Computed values

Compound & System & Theory & Remark & Result \\
\hline
a-Al$_2$O$_3$ (7.2 OH/nm²) & reaction Mo(cht)(CO)3 → Mo(cht)(CO)2* + CO (Mo(cht)(CO)3 = tricarbonyl(cycloheptatriene)molybdenum) at a full inhibitor layer of (dimethylamino)trimethylsilane (bound by SiMe3(NMe2) + H* → SiC3H9* + C2H7N; 2.7 per nm²), less one molecule per cell,, at a gas pressure of 10 Pa, in a 1.11 nm² simulation cell & transition-state theory on optB88-vdW//r2SCAN+rVV10 & not checked against measurements; an unconfirmed saddle; one patch of a glass that a learned potential made; the slab has a lower form; with estimated vibrations & log10(r$_{net}$ / s⁻¹) per site at 150 °C, competing reactions neglected -8.2; log10(r$_{net}$ / s⁻¹) per site at 250 °C, competing reactions neglected -7.2; log10(r$_{net}$ / s⁻¹) per site at 350 °C, competing reactions neglected -6.5 \\
Mo(110) (clean surface) & reaction MoO2Cl2 → MoO2Cl* + Cl* at a full inhibitor layer of 2,2,6,6-tetramethyl-3,5-heptanedione (enol) (bound by Hthd → C11H19O2* + ½ H2; 1.3 per nm²), less one molecule per cell,, at a gas pressure of 10 Pa, in a 1.54 nm² simulation cell & transition-state theory on rev-vdW-DF2//r2SCAN+rVV10 & not checked against measurements; an upper limit; with estimated vibrations & log10(r$_{net}$ / s⁻¹) per site at 250 °C, competing reactions neglected 4.2; log10(r$_{net}$ / s⁻¹) per site at 400 °C, competing reactions neglected 4.2; log10(r$_{net}$ / s⁻¹) per site at 550 °C, competing reactions neglected 4.1 \\
a-SiO$_2$ (4.1 OH/nm²) & reaction O-H* + Mo(NtBu)2(NMe2)2 → O-Mo(NtBu)2(NMe2)* + HNMe2 (Mo(NtBu)2(NMe2)2 = bis(tert-butylimido)bis(dimethylamido)molybdenum) at a full inhibitor layer of butylphosphonic acid (bound by BuPO3H2 + OH* → PC4H10O3* + H2O; 3.4 per nm²), at a gas pressure of 10 Pa, in a 1.45 nm² simulation cell & transition-state theory on ωB97M-V//r2SCAN+rVV10 & not checked against measurements; from a constrained structure, not a true saddle; one patch of a glass that a learned potential made; the final products' energy is unknown; the slab has a lower form; with estimated vibrations & log10(r$_{net}$ / s⁻¹) per site at 150 °C, competing reactions neglected -49.7; log10(r$_{net}$ / s⁻¹) per site at 250 °C, competing reactions neglected -41.8; log10(r$_{net}$ / s⁻¹) per site at 350 °C, competing reactions neglected -36.3 \\
bare Cu(111) & reaction [C4H10N]* + Ru(EtCp)2 → EtCp* + [C4H10N]Ru(EtCp) (Ru(EtCp)2 = bis(ethylcyclopentadienyl)ruthenium) at a full inhibitor layer of butylamine (bound by BuNH2 → C4H10N* + ½ H2; 6.1 per nm²), less one molecule per cell,, 1.48 nm² cell, gas at 10 Pa & transition-state theory on optB88-vdW//r2SCAN+rVV10 & not checked against measurements; a higher saddle may lie on the way; an inhibitor lifts off the surface, over an unknown barrier; from a constrained structure, not a true saddle; includes a rearrangement of the surface; the reference layer relaxed to a lower form; the top may be a constrained point on the way into the layer; with estimated vibrations & log10(r$_{net}$ / s⁻¹) per site at 150 °C, competing reactions neglected -28.6; log10(r$_{net}$ / s⁻¹) per site at 250 °C, competing reactions neglected -22.4; log10(r$_{net}$ / s⁻¹) per site at 350 °C, competing reactions neglected -18.2 \\
Cu2O(100) with 5.6 bridging OH per nm² (a model of copper's native oxide) & reaction O-H* + Ru(EtCp)2 → O-Ru(EtCp)* + EtCpH (Ru(EtCp)2 = bis(ethylcyclopentadienyl)ruthenium), 1.43 nm² cell, gas at 10 Pa & transition-state theory on rev-vdW-DF2//r2SCAN+rVV10 & this method missed its lab check on sticking probabilities; with estimated vibrations & log10(r$_{net}$ / s⁻¹) per site at 150 °C, competing reactions neglected -16.7; log10(r$_{net}$ / s⁻¹) per site at 250 °C, competing reactions neglected -13.3; log10(r$_{net}$ / s⁻¹) per site at 350 °C, competing reactions neglected -11.1; log10(r$_{net}$ / s⁻¹) per site at 450 °C, competing reactions neglected -9.5 \\
W(110) (clean surface) & reaction [C2H3O2]* + MoCp2H2 → H* + [C2H3O2]MoH(C5H5)2* (MoCp2H2 = bis(cyclopentadienyl)dihydridomolybdenum) at a full inhibitor layer of acetic acid (bound by AcOH → C2H3O2* + ½ H2; 7.4 per nm²), less one molecule per cell,, at a gas pressure of 10 Pa, in a 1.48 nm² simulation cell & transition-state theory on r2SCAN+rVV10 & not checked against measurements; from a constrained structure, not a true saddle; the final products' energy is unknown; with estimated vibrations & log10(r$_{net}$ / s⁻¹) per site at 150 °C, competing reactions neglected -88.6; log10(r$_{net}$ / s⁻¹) per site at 250 °C, competing reactions neglected -71.9; log10(r$_{net}$ / s⁻¹) per site at 350 °C, competing reactions neglected -60.5 \\
NH$_2$/NH-terminated amorphous Si$_3$N$_4$ (4.3 NH$_2$/nm², 4.3 NH/nm²) & reaction [C2H2N3]* + MoO2Cl2 → Cl* + [C2H2N3]MoO2Cl at a full inhibitor layer of 1,2,4-triazole (bound by triazole + NH2* → C2H2N3* + NH3; 3.4 per nm²), less one molecule per cell,, at a gas pressure of 10 Pa, in a 1.16 nm² simulation cell & transition-state theory on rev-vdW-DF2//r2SCAN+rVV10 & not checked against measurements; its edge-sharing tetrahedra may be unusually reactive; one patch of a glass that a learned potential made; the slab has a lower form; with estimated vibrations & log10(r$_{net}$ / s⁻¹) per site at 250 °C, competing reactions neglected -14.7; log10(r$_{net}$ / s⁻¹) per site at 400 °C, competing reactions neglected -11.7; log10(r$_{net}$ / s⁻¹) per site at 550 °C, competing reactions neglected -9.7 \\
amorphous InGaZnO4 with 6.9 OH per nm² & reaction O-H* + SiMe3(NMe2) → O-SiMe3* + HNMe2 (SiMe3(NMe2) = (dimethylamino)trimethylsilane), 1.16 nm² cell, gas at 10 Pa & transition-state theory on HSE06-D3(BJ)//r2SCAN+rVV10 & r2SCAN+rVV10 missed its lab check on sticking probabilities; one patch of a glass that a learned potential made; the slab has a lower form & log10(r$_{net}$ / s⁻¹) per site at 150 °C, competing reactions neglected 0.5; log10(r$_{net}$ / s⁻¹) per site at 250 °C, competing reactions neglected -0.1; log10(r$_{net}$ / s⁻¹) per site at 350 °C, competing reactions neglected -0.5; log10(r$_{net}$ / s⁻¹) per site at 450 °C, competing reactions neglected -0.8 \\
Ru(0001) (clean surface) & reaction Ru(EtCp)2 → C14H17Ru* + H* (by C-H scission; Ru(EtCp)2 = bis(ethylcyclopentadienyl)ruthenium) at a full inhibitor layer of (dimethylamino)trimethylsilane (bound by SiMe3(NMe2) → SiC5H14N* + ½ H2; 1.9 per nm²), less one molecule per cell,, at a gas pressure of 10 Pa, in a 1.57 nm² simulation cell & transition-state theory on rev-vdW-DF2//r2SCAN+rVV10 & not checked against measurements; an unconfirmed saddle; assumes that the H is carried off; with estimated vibrations & log10(r$_{net}$ / s⁻¹) per site at 150 °C, competing reactions neglected 4.2; log10(r$_{net}$ / s⁻¹) per site at 250 °C, competing reactions neglected 4.1; log10(r$_{net}$ / s⁻¹) per site at 350 °C, competing reactions neglected 4.1 \\
a-TiO$_2$ (4.1 OH/nm²) & reaction OH* + Hacac → acac* + H2O (Hacac = acetylacetone (enol)), at a gas pressure of 10 Pa, in a 1.46 nm² simulation cell & transition-state theory on r2SCAN+rVV10 & this method missed its lab check on sticking probabilities; one patch of a glass that a learned potential made; with estimated vibrations & log10(r$_{net}$ / s⁻¹) per site at 150 °C, competing reactions neglected 2.8; log10(r$_{net}$ / s⁻¹) per site at 250 °C, competing reactions neglected 2.8; log10(r$_{net}$ / s⁻¹) per site at 350 °C, competing reactions neglected 2.6; log10(r$_{net}$ / s⁻¹) per site at 450 °C, competing reactions neglected 2.5 \\
disordered RuO$_2$ adlayer on Ru(0001) with surface OH coverage of 3.8 per nm² (model of native RuOx on Ru) & reaction O-H* + Hf(NMe2)4 → O-Hf(NMe2)3* + HNMe2 (Hf(NMe2)4 = tetrakis(dimethylamido)hafnium) at a full inhibitor layer of acetic acid (bound by AcOH + OH* → C2H3O2* + H2O; 3.8 per nm²), less one molecule per cell,, at a gas pressure of 10 Pa, in a 1.57 nm² simulation cell & transition-state theory on optB88-vdW//r2SCAN+rVV10 & not checked against measurements; from a constrained structure, not a true saddle; its electronic state is in doubt; one patch of a glass that a learned potential made; other bonds change too; the reference layer relaxed to a lower form; with estimated vibrations & log10(r$_{net}$ / s⁻¹) per site at 150 °C, competing reactions neglected 4.1; log10(r$_{net}$ / s⁻¹) per site at 250 °C, competing reactions neglected 4.1; log10(r$_{net}$ / s⁻¹) per site at 350 °C, competing reactions neglected 4.0 \\
AlN(0001), with NH2 on three in four of the top Al atoms and NH3 on the rest & reaction N-H* + Ru(chd)(CO)3 → N-Ru(CO)3(chd·H)* (with further changes of bonds; Ru(chd)(CO)3 = tricarbonyl(1,3-cyclohexadiene)ruthenium), 1.00 nm² cell, gas at 10 Pa & transition-state theory on HSE06-D3(BJ)//r2SCAN+rVV10 & r2SCAN+rVV10 missed its lab check on sticking probabilities; includes a surface proton's move; other bonds change too; the polar slab has an unscreened field; the product can fall back, so it assumes a further step that takes 1 s; with estimated vibrations & log10(r$_{net}$ / s⁻¹) per site at 150 °C, competing reactions neglected -28.8; log10(r$_{net}$ / s⁻¹) per site at 250 °C, competing reactions neglected -25.8; log10(r$_{net}$ / s⁻¹) per site at 350 °C, competing reactions neglected -23.8; log10(r$_{net}$ / s⁻¹) per site at 450 °C, competing reactions neglected -22.3 \\
amorphous WO$_3$ with an OH density of 4.1 nm⁻², as a model of native W oxide & reaction O-[C5H13O2Si]* + Hf(NMe2)4 → O-Hf(NMe2)3* + [C5H13O2Si]NMe2 (Hf(NMe2)4 = tetrakis(dimethylamido)hafnium) at a full inhibitor layer of trimethoxy(propyl)silane (bound by Si(nPr)(OMe)3 + H* → SiC5H13O2* + CH4O; 2.0 per nm²), less one molecule per cell,, at a gas pressure of 10 Pa, in a 1.46 nm² simulation cell & transition-state theory on r2SCAN+rVV10 & not checked against measurements; from a constrained structure, not a true saddle; one patch of a glass that a learned potential made; the separated products may be too high; with estimated vibrations & log10(r$_{net}$ / s⁻¹) per site at 150 °C, competing reactions neglected -11.7; log10(r$_{net}$ / s⁻¹) per site at 250 °C, competing reactions neglected -10.5; log10(r$_{net}$ / s⁻¹) per site at 350 °C, competing reactions neglected -9.7 \\
amorphous MoO3 with 4.1 OH per nm² (a model of molybdenum's native oxide), carrying the product of O-H* + MoO2Cl2 → O-MoO2Cl* + HCl & reaction MoO2Cl* + H2 → MoHOCl(OH)*, at a gas pressure of 10 Pa, in a 1.46 nm² simulation cell & transition-state theory on rev-vdW-DF2//r2SCAN+rVV10 & not checked against measurements; one patch of a glass that a learned potential made; the precursor's own reaction is doubtful; the product can fall back, so it assumes a further step that takes 1 s & log10(r$_{net}$ / s⁻¹) per site at 150 °C, competing reactions neglected -15.4; log10(r$_{net}$ / s⁻¹) per site at 250 °C, competing reactions neglected -14.2; log10(r$_{net}$ / s⁻¹) per site at 350 °C, competing reactions neglected -13.6; log10(r$_{net}$ / s⁻¹) per site at 450 °C, competing reactions neglected -13.2 \\
Co(0001) (clean surface) & reaction [C4H9S]* + Hf(NMe2)4 → NMe2* + [C4H9S]Hf(NMe2)3 (Hf(NMe2)4 = tetrakis(dimethylamido)hafnium) at a full inhibitor layer of butanethiol (bound by BuSH → C4H9S* + ½ H2; 6.1 per nm²), less one molecule per cell,, at a gas pressure of 10 Pa, in a 1.47 nm² simulation cell & transition-state theory on optB88-vdW//r2SCAN+rVV10 & not checked against measurements; an inhibitor lifts off the surface, over an unknown barrier; from a constrained structure, not a true saddle; the final products' energy is unknown; with estimated vibrations & log10(r$_{net}$ / s⁻¹) per site at 150 °C, competing reactions neglected -44.1; log10(r$_{net}$ / s⁻¹) per site at 250 °C, competing reactions neglected -36.7; log10(r$_{net}$ / s⁻¹) per site at 350 °C, competing reactions neglected -31.7 \\
a-HfO$_2$ (6.7 OH/nm²) & reaction [C6H5N]H* + Hf(NEtMe)4 → [C6H5N]Hf(NEtMe)3* + HNEtMe (Hf(NEtMe)4 = tetrakis(ethylmethylamido)hafnium) at a full inhibitor layer of aniline (bound by aniline + OH* → C6H6N* + H2O; 4.2 per nm²), at a gas pressure of 10 Pa, in a 1.19 nm² simulation cell & transition-state theory on rev-vdW-DF2//r2SCAN+rVV10 & not checked against measurements; a higher saddle may lie on the way; an unconfirmed saddle; crowded by its periodic images; one patch of a glass that a learned potential made; with estimated vibrations & log10(r$_{net}$ / s⁻¹) per site at 150 °C, competing reactions neglected -30.2; log10(r$_{net}$ / s⁻¹) per site at 250 °C, competing reactions neglected -25.7; log10(r$_{net}$ / s⁻¹) per site at 350 °C, competing reactions neglected -22.7 \\
TiN (100), bare & reaction Ru(dmbd)(CO)3 → Ru(dmbd)(CO)2* + CO* (Ru(dmbd)(CO)3 = tricarbonyl(2,3-dimethylbutadiene)ruthenium) at a full inhibitor layer of butanethiol (bound by BuSH → C4H9S* + ½ H2; 5.6 per nm²), less one molecule per cell,, at a gas pressure of 10 Pa, in a 1.78 nm² simulation cell & transition-state theory on optB88-vdW//r2SCAN+rVV10 & not checked against measurements; a spectator ligand has slipped on or left its metal; from a constrained structure, not a true saddle; its electronic state is in doubt; other bonds change too; the inhibitors move aside, over an unknown barrier; the product can fall back, so it assumes a further step that takes 1 s; the reference layer relaxed to a lower form; with estimated vibrations & log10(r$_{net}$ / s⁻¹) per site at 150 °C, competing reactions neglected -38.5; log10(r$_{net}$ / s⁻¹) per site at 250 °C, competing reactions neglected -34.3; log10(r$_{net}$ / s⁻¹) per site at 350 °C, competing reactions neglected -31.4 \\
a-Ta$_2$O$_5$ (4.7 OH/nm²) & reaction O-H* + Mo(cht)(CO)3 → O-Mo(CO)3(cht·H)* (Mo(cht)(CO)3 = tricarbonyl(cycloheptatriene)molybdenum), at a gas pressure of 10 Pa, in a 1.27 nm² simulation cell & transition-state theory on optB88-vdW//r2SCAN+rVV10 & r2SCAN+rVV10 missed its lab check on sticking probabilities; one patch of a glass that a learned potential made; the product can fall back, so it assumes a further step that takes 1 s; the saddle may be that of another motion; the slab has a lower form; with estimated vibrations & log10(r$_{net}$ / s⁻¹) per site at 150 °C, competing reactions neglected -6.0; log10(r$_{net}$ / s⁻¹) per site at 250 °C, competing reactions neglected -5.8; log10(r$_{net}$ / s⁻¹) per site at 350 °C, competing reactions neglected -7.2; log10(r$_{net}$ / s⁻¹) per site at 450 °C, competing reactions neglected -8.3 \\
2×1-reconstructed Si(100) with both atoms of each dimer terminated by one Cl apiece & reaction SiHCl3 → SiHCl2* + Cl* (opening one of the surface's Si-Si bonds), at a gas pressure of 10 Pa, in a 1.18 nm² simulation cell & transition-state theory on r2SCAN+rVV10 & this method missed its lab check on sticking probabilities; a higher saddle may lie on the way; an unconfirmed saddle; the product can fall back, so it assumes a further step that takes 1 s; with estimated vibrations & log10(r$_{net}$ / s⁻¹) per site at 150 °C, competing reactions neglected -37.7; log10(r$_{net}$ / s⁻¹) per site at 250 °C, competing reactions neglected -31.3; log10(r$_{net}$ / s⁻¹) per site at 350 °C, competing reactions neglected -28.4; log10(r$_{net}$ / s⁻¹) per site at 450 °C, competing reactions neglected -26.3 \\
hydroxylated monoclinic ZrO2(-111), with 4.5 bridging OH per nm² & reaction MoCl5 → MoCl4* + Cl* at a full inhibitor layer of (dimethylamino)trimethylsilane (bound by SiMe3(NMe2) + H* → SiC3H9* + C2H7N; 3.0 per nm²), less one molecule per cell,, 1.33 nm² cell, gas at 10 Pa & transition-state theory on HSE06-D3(BJ)//r2SCAN+rVV10 & not checked against measurements; other bonds change too; the product can fall back, so it assumes a further step that takes 1 s; with estimated vibrations & log10(r$_{net}$ / s⁻¹) per site at 250 °C, competing reactions neglected 0.2; log10(r$_{net}$ / s⁻¹) per site at 400 °C, competing reactions neglected 0.2; log10(r$_{net}$ / s⁻¹) per site at 550 °C, competing reactions neglected -0.3 \\